{"formula": "Ag2Ni3Rh", "sg": "Amm2", "xc": "DFT-r2SCAN", "electronic density of states near the Fermi level (within about 0.2 eV) [states/eV per atom]": 1.084, "spin polarisation near the Fermi level [%]": -74.25, "maximum spin magnetic moment on a single atom [Bohr magnetons]": 0.783}